Calculated properties

We ran SevenNet-l3i5+D3(BJ) (machine-learned potential) on monoclinic SnCl3F3Si (C2/m, no. 12) and found that its E_f is -1.67 eV atom⁻¹.

We ran MACE-MPA-0 (machine-learned potential) on tetragonal Co2Ni2GeSi (P4mm, no. 99) and found that its E_f is -0.27 eV atom⁻¹.

We ran WC on tetragonal MgAg2SnS4 (I-42m, no. 121) and found that its E_f is -0.55 eV atom⁻¹.

We ran DFT-PBEsol on orthorhombic HfMo2VO8 (C222, no. 21) (remark: not the ground state; doubtful: the cell isn't fully relaxed) and found that its E_f is -2.33 eV atom⁻¹.

We ran PET-MAD-S 1.6 (machine-learned potential) on triclinic Na2TlInBr4 (P-1, no. 2) and found that its E_f is -1.39 eV atom⁻¹.

When Y2Ru3Cu (R-3m) is calculated with DFT-PBEsol, the E_f is -0.25 eV atom⁻¹.

When tetragonal Ti2Co4AgIr (P4/mmm, no. 123) is calculated with MACE-MPA-0 (machine-learned potential), the E_f is -0.20 eV atom⁻¹.

When monoclinic La4BiSbSe2 (P2/m, no. 10) is calculated with AM05 (remark: doubtful: it includes the strain energy of another functional's geometry), the E_f is -1.55 eV atom⁻¹.